Simulation summary

formula & symmetry & method & remark & result \\
\hline
rhombohedral LiMgTeI & #160 & DFT-PBEsol & doubtful & hole mass (harmonic mean over directions) 0.480 m_e \\
KTaF6 & R-3m & DFT (r2SCAN) & - & hole mass (harmonic mean over directions) 3.607 m_e \\
rhombohedral RbSr2O6I & #148 & DFT-PBEsol & - & hole mass (harmonic mean over directions) 2.651 m_e; shear modulus (Hill average) 26.17 GPa; Young's modulus (Hill average) 67.79 GPa; elastic constant C11 114.9 GPa; elastic constant C12 48.61 GPa; elastic constant C13 20.95 GPa \\
trigonal K2PbSnBi2 & #156 & TASK & - & hole mass (harmonic mean over directions) 0.304 m_e \\
trigonal RbHgInF6 & #149 & N12 & doubtful & hole mass (harmonic mean over directions) 8.198 m_e \\
cubic NbOsSb & #216 & DFT-PBEsol & doubtful: the gap is so narrow that the bands may be inverted & hole mass (harmonic mean over directions) 0.525 m_e \\
monoclinic PbMg5Se6 & #12 & DFT (LDA) & - & hole mass (harmonic mean over directions) 0.574 m_e \\
monoclinic KAgZn3S4 & #8 & DFT (r2SCAN) & doubtful & hole mass (harmonic mean over directions) 1.175 m_e \\
tetragonal CsCa4P2As & #123 & mTASK & - & hole mass (harmonic mean over directions) 0.803 m_e \\
Ca3SnSe4 & Cmmm & DFT-PBEsol & - & hole mass (harmonic mean over directions) 0.693 m_e; shear modulus (Hill average) 31.24 GPa; Young's modulus (Hill average) 78.24 GPa; Poisson's ratio (Hill average) 0.252; longitudinal speed of sound in a polycrystal 4.606 km/s \\
monoclinic ordered Mg0.2Zn0.8O & #12 & DFT (r2SCAN) & doubtful & hole mass (harmonic mean over directions) 0.892 m_e \\
monoclinic Cs3Bi3Se5S & #8 & OFR2 & doubtful & hole mass (harmonic mean over directions) 1.611 m_e \\
orthorhombic NaCd2InSe2S2 & #42 & HLE16 & - & hole mass (harmonic mean over directions) 0.853 m_e \\
Ga4AsP2Sb & I-4 & DFT-PBEsol & - & hole mass (harmonic mean over directions) 0.143 m_e; shear modulus (Hill average) 43.96 GPa; Young's modulus (Hill average) 109.3 GPa; highest zone-centre vibration of the computed cell 356.6 cm⁻¹; energy of mixing from Ga4P3Sb and Ga4As3Sb in the I-42m structure -3.031 meV/atom; Poisson's ratio (Hill average) 0.243 \\
Cs2Al2P2S & C2/m & DFT (r2SCAN) & - & hole mass (harmonic mean over directions) 0.673 m_e \\
Cd2HgZnTe4 & Pm & DFT (r2SCAN) & - & hole mass (harmonic mean over directions) 0.143 m_e; highest zone-centre vibration of the computed cell 160.9 cm⁻¹; energy of mixing from Cd3ZnTe4 and Hg3ZnTe4 in the Amm2 structure 1.172 meV/atom \\